Nd₃Si₂O₈Cl in C2/c (evaluated at temperature T = 600 K) was studied in r2SCAN, where its upper cut-off frequency enclosing 50% of the integrated spectral thermal conductivity κ(ω) equals 64 1/cm and its upper cut-off frequency enclosing 90% of the integrated spectral thermal conductivity κ(ω) equals 556 1/cm.
Tl4Ce3YS8 in R-3m (at 300 K) was studied in r2SCAN+rVV10, where its upper cut-off frequency enclosing 50% of the integrated spectral thermal conductivity κ(ω) equals 47 1/cm and its upper cut-off frequency enclosing 90% of the integrated spectral thermal conductivity κ(ω) equals 142 1/cm.
MgNiF₅ in P2₁/c (evaluated at temperature T = 300 K) was studied in r2SCAN+U, where its upper cut-off frequency enclosing 50% of the integrated spectral thermal conductivity κ(ω) equals 59 1/cm and its upper cut-off frequency enclosing 90% of the integrated spectral thermal conductivity κ(ω) equals 180 1/cm.
CaVSi₂O₆ in C2/c (evaluated at temperature T = 600 K) was studied in r2SCAN+U, where its upper cut-off frequency enclosing 50% of the integrated spectral thermal conductivity κ(ω) equals 95 1/cm and its upper cut-off frequency enclosing 90% of the integrated spectral thermal conductivity κ(ω) equals 352 1/cm.
CaVP₂O₇ in P-1 (evaluated at temperature T = 600 K) was studied in r2SCAN+U, where its upper cut-off frequency enclosing 50% of the integrated spectral thermal conductivity κ(ω) equals 76 1/cm and its upper cut-off frequency enclosing 90% of the integrated spectral thermal conductivity κ(ω) equals 319 1/cm.
Within r2SCAN+U, CrSnO(BO₃) in Pnma (evaluated at temperature T = 600 K) is found to have an upper cut-off frequency enclosing 50% of the integrated spectral thermal conductivity κ(ω) of 53 1/cm and an upper cut-off frequency enclosing 90% of the integrated spectral thermal conductivity κ(ω) of 165 1/cm.
Within r2SCAN+rVV10, CsBaPS₄ in Pnma (evaluated at temperature T = 300 K) is found to have an upper cut-off frequency enclosing 50% of the integrated spectral thermal conductivity κ(ω) of 27 1/cm and an upper cut-off frequency enclosing 90% of the integrated spectral thermal conductivity κ(ω) of 88 1/cm.
Within r2SCAN, Mn₂SiS₄ olivine (evaluated at temperature T = 600 K) is found to have an upper cut-off frequency enclosing 50% of the integrated spectral thermal conductivity κ(ω) of 45 1/cm and an upper cut-off frequency enclosing 90% of the integrated spectral thermal conductivity κ(ω) of 125 1/cm.
CuZnRhF₆ in P4₂nm (evaluated at temperature T = 300 K) was studied in r2SCAN, where its upper cut-off frequency enclosing 50% of the integrated spectral thermal conductivity κ(ω) equals 54 1/cm and its upper cut-off frequency enclosing 90% of the integrated spectral thermal conductivity κ(ω) equals 146 1/cm.
Ca2PtN2 in I4/mmm (at 600 K) was studied in r2SCAN, where its upper cut-off frequency enclosing 50% of the integrated spectral thermal conductivity κ(ω) equals 61 1/cm and its upper cut-off frequency enclosing 90% of the integrated spectral thermal conductivity κ(ω) equals 198 1/cm.
BeZnSn2As4 in I-4 (at 600 K) was studied in r2SCAN, where its upper cut-off frequency enclosing 50% of the integrated spectral thermal conductivity κ(ω) equals 46 1/cm and its upper cut-off frequency enclosing 90% of the integrated spectral thermal conductivity κ(ω) equals 91 1/cm.
Within r2SCAN+U, MnVO(PO₄) in P-1 (evaluated at temperature T = 300 K) is found to have an upper cut-off frequency enclosing 50% of the integrated spectral thermal conductivity κ(ω) of 70 1/cm and an upper cut-off frequency enclosing 90% of the integrated spectral thermal conductivity κ(ω) of 204 1/cm.